Calculated properties

With HSE06, we obtain for a (001) slab of ScZr$_{2}$Bi (Cmcm) (6.4 Å thick film) a work function φ of 3.55 eV.
Calculations on a (11$\bar{2}$0) slab of Fe$_{5}$Co (P$\bar{3}$m1) (4.0 Å thick film) with r2SCAN yield a surface energy σ of 2.57 J/m^2.
Calculations on a (10$\bar{1}$0) slab of Mg$_{3}$Y$_{3}$Pt$_{2}$Al (P$\bar{6}$2m) (12.9 Å thick film) with HSE06 (remark: doubtful: it includes the strain energy of another functional's geometry) yield a surface energy σ of 1.23 J/m^2.
With r²SCAN+D3(BJ)-ATM, we obtain for Hf incorporated on the Nb sublattice in ZrNb$_{3}$O$_{6}$ (R$\bar{3}$) (sublattice concentration 1/12) a net μ$_{spin}$ per cell of 1 Bohr magnetons and a highest spin magnetic moment among all atomic sites of 0.123 Bohr magnetons.
Calculations on U2SbN2 (P-3m1) with r2SCAN yield a D(E) averaged from about 0.4 eV below to about 0.4 eV above E$_{F}$ of 0.818 states/eV per atom, a spin polarisation near the Fermi level of 78.79 % and a highest spin magnetic moment among all atomic sites of 1.400 Bohr magnetons.
Calculations on the neutral Ni vacancy (site 1 of 3) in CoPtNi$_{3}$Al$_{3}$ (Pm) (supercell size: 24 atoms) with HSE06 yield a D(E) averaged from about 0.4 eV below to about 0.4 eV above E$_{F}$ of 0.367 states/eV per atom.
With PET-OMat-S (machine-learned potential), we obtain for Sb substituting for Sn in Co4Ga3Sn (R-3m) (1 in 4) a substitution energy E$_{sub}$ of 0.28 eV.
With PBEsol, we obtain for the neutral Al vacancy (site 1 of 3) in PtAgCuAl$_{3}$ (Pmm2) (supercell size: 24 atoms) a D(E) averaged from about 0.4 eV below to about 0.4 eV above E$_{F}$ of 0.393 states/eV per atom.
With LDA, we obtain for the neutral Ca vacancy in Ca$_{2}$MgCu$_{2}$ (P$\bar{3}$m1) (supercell size: 30 atoms) a D(E) averaged from about 0.4 eV below to about 0.4 eV above E$_{F}$ of 0.646 states/eV per atom.
Calculations on a neutral F interstitial in SrRuCoO6 (P312) (27-atom cell) with r2SCAN (remark: doubtful) yield a largest atomic shift in the host crystal of 0.407 Å.
With r2SCAN, we obtain for F incorporated on the N sublattice (next to 3 Mo and 3 V) in TiVMo$_{2}$N$_{4}$ (P$\bar{6}$m2) (sublattice concentration 1/16) a D(E) averaged from about 0.4 eV below to about 0.4 eV above E$_{F}$ of 0.417 states/eV per atom.
Calculations on GeSiC$_{3}$ (Cm) with vdW-DF3-opt2 yield a D(E) averaged from about 0.4 eV below to about 0.4 eV above E$_{F}$ of 0.136 states/eV per atom.